Simulation summary

HSE06 ΔSCF on r2SCAN geometries predicts that a pair made of Sn at the Si position and a F interstitial defect (Sn_Si–F_i) in low quartz (SiO2) (charge -1, atom: F with 1 Sn at 1.99 Å and 2 O at 2.47 to 2.57 Å, part of the defect) (remark: such values missed their lab check, which had only other elements) has a F 1s core-level binding energy shift relative to substitutional F on the O site in charge state +1 of -7.61 eV.